Simulation summary

rev-vdW-DF2 predicts that a single Re adatom on 1L-WS₂ (remark: the same calculation in r2SCAN+rVV10 missed its lab check on metal adatoms; the adatom is metastable, as it's lower once it enters or rearranges the surface) has an adatom adsorption energy, E_ads = E(slab+atom) − E(slab) − E(atom) of -1.361 eV.